DFT results

HISS gives Zr₃Pt₄As₄ (I4̄2m) (on the lattice of Zr3Pt4Sb4) a calculated smallest direct gap of 0.931 eV.